With r2SCAN+rVV10, we obtain for a shorted metal-ferroelectric-metal structure of Pca2_1 Hf0.5Zr0.5O2(001) with Ti-terminated TiN(111) as top and bottom electrodes (8 cation planes thick, ordered alloy, rock-salt TiN strained to fit the film, abrupt single-domain model, polarization counted from cubic fluorite, polarized from bottom to top, with one added H atom between cation planes 5 and 6 from the bottom, one per 79 Å², neutral cell, planes counted from the interface that the polarization points away from) (remark: not checked against measurements; the film became distorted at an interface) a band shift due to the defect at cation plane 1, relative to EF of 0.02 eV, a band shift due to the defect at cation plane 2, relative to EF of 0.10 eV, a band shift due to the defect at cation plane 3, relative to EF of 0.17 eV, a band shift due to the defect at cation plane 4, relative to EF of 0.23 eV, a band shift due to the defect at cation plane 5, relative to EF of 0.28 eV and a band shift due to the defect at cation plane 6, relative to EF of 0.13 eV.